Simulation summary

Within rev-vdW-DF2, the reaction Ir(C2H4)2(acac)* → Ir(C2H4)2* + acac* on Ir(111) precovered with 5.6 NH per nm² (1.61 nm² cell, acac: acetylacetonate) (remark: this method missed its lab check on clean surfaces' barriers; the layer has a lower arrangement that the search missed; the search may have missed a lower arrangement of the layer) is found to have a forward activation barrier from the adsorbed reactant of 0.47 eV, an apparent activation energy relative to the gas-phase reactant of -0.89 eV and a coverage-induced shift of the transition-state energy from its clean-surface value, both relative to the gas phase of 1.15 eV.

Within RPBE//rev-vdW-DF2, the surface reaction OH(ads) → H(ads) + O(ads) on Rh(100) is found to have a forward activation barrier from the adsorbed reactant of 0.95 eV.